According to HISS, near-interfacial V_O in an amorphous HfO$_{2}$/In$_{2}$O$_{3}$ bilayer, both layers amorphous (2.0 Å into the amorphous HfO2 from interface 1, at a site bonded to 3 Hf + 1 In) (remark: one site in one model; one charge is only metastable; a lower state of another sort isn't counted; not converged with the cell's size; a lower structure may be missing; the same calculation in HSE06 missed its lab check) has a (+2/0) charge transition level above the a-In$_{2}$O$_{3}$ VBM of 3.77 eV.